Calculated properties

crystal  symmetry  functional  remark  ΔHf [eV atom⁻¹]  experiment
Hf2GeO6  P-3m1  DFT (r2SCAN)  -  -2.9  -
InScO3  R32  DFT-PBE  -  -2.5  -
Al2PSb  R3m  DFT-PBEsol  -  -0.3  -
Tl3BiCl6  Fm-3m  DFT (LDA)  -  -1.0  -
cubic barium fluoride  Fm-3m  WC  -  -3.9  formation enthalpy -286.9 kcal/mol (single crystal, 298 K)
Ga3AlP4  R3m  DFT (r2SCAN)  doubtful: it includes the strain energy of another functional's geometry  -0.6  -
ZrNbGe4  F222  DFT-PBEsol  -  -0.5  -
SnPbSi  Pm  DFT (LDA)  doubtful: it includes the strain energy of another functional's geometry  0.3  -
TaVC  P3m1  DFT-PBEsol  -  -0.5  -
RbNaNiF4  I4mm  vdW-DF-cx  doubtful: it includes the strain energy of another functional's geometry  -2.4  -
LiCNi3  Pm-3m  AM05  doubtful: it includes the strain energy of another functional's geometry  0.0  -
InBSb2  R3m  revPBE  doubtful: it includes the strain energy of another functional's geometry  0.4  -
Ag6AlAs  Pmm2  DFT (LDA)  -  0.0  -
erbium niobate  I-4m2  DFT (r2SCAN)  doubtful: it includes the strain energy of another functional's geometry  -3.2  -
Ge2In2O5  P-3m1  rev-vdW-DF2  -  -1.2  -
InGa3S4  P3m1  PET-MAD-S 1.6+D3(BJ) (machine-learned potential)  -  -0.8  -